Within r2SCAN meta-GGA, Fe2 Se2 Y7 (Imm2) is found to have a net spin moment of 0.0 Bohr magnetons per atom.